NiCl2 surface with (10-14) orientation, reaction Ni* + 2 Cl* + CH3COOH(g) → Ni vacancy + NiCl(CH3COO)(g) + HCl(g) at a top Ni atom (originally bonded to 5 Cl), 1.44 nm² cell | r2SCAN+rVV10 (remark: this method missed its lab check on which materials etch) | overall reaction energy per atom removed: 3.56 eV
LaF3 surface with (0001) orientation, reaction La* + 3 F* + 3 HCl(g) → La vacancy + LaCl3(g) + 3 HF(g) at a top La atom (originally bonded to 9 F), 1.33 nm² cell | r2SCAN+rVV10 (remark: this method missed its lab check on which materials etch) | overall reaction energy per atom removed: 6.46 eV